Calculated properties

Calculations on an O atom (neighbours In at 2.05 Å (which has 5 O), Zn at 2.06 Å (4 O), Zn at 2.06 Å (4 O), Zn at 2.09 Å (4 O)) in a-InGaZnO4 (low density, 5.24 g/cc) (defect-free, quenched sample 4, 1 eV broadening, energy scale calibrated to ZnO's measured peak) with r2SCAN with a full core hole (remark: not checked against measurements; a learned potential made the glass) yield an oxygen K-edge photoabsorption cross section at peak 1 of 2 of 1.06 Mb and an O K-edge XAS intensity at the top of peak 2 of 2 (as a cross section) of 1.02 Mb.